Computed values

ScB4N5 (Imm2) was studied in MS2, where its spectral reflectance at 589 nm equals 18.24 %, its refractive index at a wavelength of 589 nm equals 2.484, its k at 589 nm equals 0.121, its refractive index at a wavelength of 193 nm equals 3.010 and its k at 193 nm equals 1.130.